DFT results

orthorhombic PScZr [Pnma] by r²SCAN -> bulk modulus 122 GPa
cubic Ba4MnO12Sb3 [Im-3m] by r2SCAN+U -> mean Bader basin volume (Ba) 22.0 Å³, mean Bader basin volume (Mn) 9.5 Å³, mean Bader basin volume (Sb) 9.8 Å³, mean Bader basin volume (O) 13.3 Å³
RaMoF5 [P212121] by r2SCAN+U -> calculated least direct gap 4.65 eV, calculated band gap with spin-orbit coupling 4.58 eV
orthorhombic Al3Fe5 [Cmmm] by r²SCAN (remark: elastically unstable) -> density 5.96 g/cm³
triclinic BaMn2O14P4 [P-1] by r2SCAN+U -> elastic constant (C44) 34.4 GPa, elastic constant (C55) 29.9 GPa, elastic constant (C66) 56.4 GPa, elastic constant (C14) -2.1 GPa, elastic constant (C15) 5.1 GPa, elastic constant (C16) -9.0 GPa
monoclinic ILi2Na3O6 [C2/m] by r2SCAN shifted to the HSE06 gap -> refractive index at long wavelengths 1.67, electronic permittivity 2.78, refractive index at 589 nm 1.69, birefringence at long wavelengths 0.030, birefringence at 589 nm 0.032, Abbe number 43
K3Co2PaO6 [C2/m] by HSE06 -> sizes of the largest moments within atomic spheres (Co) 2.65 μB
monoclinic Cu2NiY2 [C2/m] by r²SCAN -> field gradient Vzz (Ni) -3.91 ×10²¹ V/m², field gradient's asymmetry (Ni) 0.75, quadrupole coupling size (Ni) 15.3 MHz, highest NQR line (Ni) 8.35 MHz
Ba3AuN [P21/m] by r2SCAN+rVV10 -> colour CIELAB (L*) 65, colour CIELAB (a*) -4, colour CIELAB (b*) 6, colour CIELAB (C*) 8
orthorhombic AgBaSe2TeY [Cmcm] by r2SCAN+rVV10 -> electron mass (along a) 0.37 m_e, electron mass (along c) 1.2 m_e, electron mass (along b) 1.8 m_e
monoclinic Mn2Pd3Pt4 [C2/m] by r²SCAN -> log moment slope with log volume 0.39, hydrostatic bulk modulus 196 GPa
Ca5CrN5 [C2/m] by r²SCAN -> hole mass (along b) 1.3 m_e, hole mass (at 2° from a) 1.6 m_e, hole mass (at 2° from the normal to the ab plane) 2.9 m_e
rhombohedral AmN2Y [R-3m] by r²SCAN -> volume 15 Å³/atom
Nb3VRu [C2/m] by r²SCAN -> interband ε2 (0.5 eV) 120, interband ε2 (0.75 eV) 66, interband ε2 (1 eV) 53, interband ε2 (1.25 eV) 45, interband ε2 (1.5 eV) 40, interband ε2 (2 eV) 32
tetragonal Cl2Cu2O4Sr2Yb [I4/mmm] by HSE06 -> sizes of the largest moments within atomic spheres (Yb) 0.97 μB, sizes of the largest moments within atomic spheres (Cu) 0.14 μB
hexagonal CaNi2Pt3 [P6/mmm] by r²SCAN -> elastic constant (C11) 266 GPa, elastic constant (C12) 108 GPa, elastic constant (C13) 105 GPa, elastic constant (C33) 308 GPa, elastic constant (C44) 72.4 GPa
monoclinic Br8CeNa2Rb [P2/m] by r2SCAN+rVV10 -> energy of formation -1.6 eV/atom
Dy2Te4O11 [C2/c] by r²SCAN -> electrons per atom (filled shells, Dy 5d) 1.2, band centre from the valence band top (filled shells, Dy 5d) -3.36 eV, electrons per atom (filled shells, Te 5s) 1.3, band centre from the valence band top (filled shells, Te 5s) -8.08 eV, electrons per atom (filled shells, Te 5p) 1.9, band centre from the valence band top (filled shells, Te 5p) -4.30 eV
Ag2HPO4 [P3112] by r²SCAN -> field gradient Vzz (H) 0.55 ×10²¹ V/m², field gradient's asymmetry (H) 0.15, quadrupole coupling size (H) 0.038 MHz, highest NQR line (H) 0.030 MHz, field gradient Vzz (P) 1.00 ×10²¹ V/m², field gradient's asymmetry (P) 0.63
tetragonal BiNbO4 [I41/a] by r²SCAN -> gap slope with pressure -33.2 meV/GPa, calculated gap slope with log volume 4.08 eV, calculated least direct gap slope with log volume 3.20 eV, hydrostatic bulk modulus 123 GPa
tetragonal ordered Sr0.25Ca0.75Ag [P4/mmm] by r²SCAN -> electrons per atom (filled shells, Ag 4d) 9.9, band centre from the Fermi level (filled shells, Ag 4d) -5.02 eV
orthorhombic La5Pt6 [Cmmm] by r²SCAN -> plasma frequency 3.66 eV, rms Fermi velocity 4.42 ×10⁵ m/s, resistivity times mean free path 17.8 ×10⁻¹⁶ Ω m², lowest plasma frequency 3.28 eV, highest plasma frequency 3.96 eV, resistivity times mean free path along best axis 16.1 ×10⁻¹⁶ Ω m²
tetragonal CoFeGa2Ir2Ti2 [P-4m2] by r²SCAN -> sizes of spin moments (with spin-orbit coupling, Co) 1.45 μB
tetragonal Ba2FO3Sc [P4/nmm] by r²SCAN -> nearest neighbours (Sc–O) 2.00 Å, nearest neighbours (Sc–F) 2.54 Å, nearest neighbours (Ba–O) 2.64 Å